{"compound": "orthorhombic Mg2TaN3", "space_group": "Cmc2_1", "method": "DFT (r2SCAN)", "static permittivity": 9.3}
{"compound": "trigonal CaBiAsO6", "space_group": "P312", "method": "RPA@r2SCAN", "energy of formation [eV per atom]": -1.73}
{"compound": "orthorhombic RbSc2Cl7", "space_group": "Cmmm", "system": "under biaxial strain of -1.5% in the (001) plane", "method": "hybrid DFT (HSE06)", "computed smallest direct gap [eV]": 3.880}
{"compound": "NbMoRhAl", "space_group": "P4mm", "method": "DFT (PBEsol)", "computed band gap [eV]": 0.00}
{"compound": "monoclinic Rb2TiBr4I2", "space_group": "C2/m", "method": "hybrid DFT (HSE06)", "energy of formation [eV per atom]": -1.56}
{"compound": "orthorhombic LaPtSi", "space_group": "Fdd2", "method": "hybrid DFT (HSE06)", "computed band gap [eV]": 0.00, "observed": "LaPtSi (tI12, I41md): band gap = 0 eV (a metal, no gap)"}
{"compound": "orthorhombic SrYAgSe3", "space_group": "Cmcm", "method": "DFT (r2SCAN)", "energy of formation [eV per atom]": -1.75}
{"compound": "Sc3Ru2Ni", "space_group": "P4/mmm", "method": "DFT (PBEsol)", "elastic constant C33 [GPa]": 242.9, "elastic constant C44 [GPa]": 49.93, "Drude plasma energy (mean over directions) [eV]": 4.594, "Drude plasma energy (in the basal plane) [eV]": 4.345, "Drude plasma energy (along c) [eV]": 5.054, "resistivity times mean free path, ρλ (mean over directions) [10⁻¹⁶ Ω m²]": 14.80}
{"compound": "NaLi2P", "space_group": "Fm-3m", "method": "mBEEF", "volume [Å³ per atom]": 14.6}
{"compound": "coesite (SiO2)", "method": "HSE06+BSE", "binding energy of the lowest direct exciton [eV]": 1.016, "refractive index at 589 nm with excitons": 1.646, "observed": "refractive index = 1.52 (moganite, at 589 nm, mean index); SiO2 (α-quartz, P3121): exciton binding energy = 0.6 eV (single crystal, approximate, absorption edge minus first exciton peak)"}
{"compound": "trigonal ZrNi2As2", "space_group": "P-3m1", "method": "PET-OMat-S (machine-learned potential)", "shear modulus (Hill average) [GPa]": 31.04, "Young's modulus (Hill average) [GPa]": 86.46, "elastic constant C11 [GPa]": 198.8, "elastic constant C12 [GPa]": 92.25, "elastic constant C13 [GPa]": 106.7, "elastic constant C33 [GPa]": 199.7}
{"compound": "1T-VTe2", "space_group": "P-3m1", "system": "-3% biaxial strain in the (0001) plane", "method": "HSE12s", "net moment [μB per atom]": 0.55}
{"compound": "monoclinic CdPbSn2S3Se", "space_group": "Pm", "method": "DFT (PBEsol)", "mean distance from the Cd site to its 3 nearest neighbours [Å]": 2.676}
{"compound": "orthorhombic Ca4Zn3CdSi4", "space_group": "Imm2", "method": "DFT (r2SCAN)", "density [g/cm³]": 3.705, "mean distance to the nearest neighbour [Å]": 2.681, "lattice constant a [Å]": 4.258, "lattice constant b [Å]": 16.53, "lattice constant c [Å]": 7.402, "mean distance from Zn to its 3 nearest neighbours [Å]": 2.442}
{"compound": "ScNb2Si2", "space_group": "P4/mbm", "method": "r2SCAN+SOC", "volume [Å³ per atom]": 16.4}
{"compound": "orthorhombic HfZrCo2Zn", "space_group": "Imm2", "system": "uniaxial [010] strain of +2.25%", "method": "revTPSS", "density of states within about 0.2 eV of the Fermi level [states/eV per atom]": 0.912}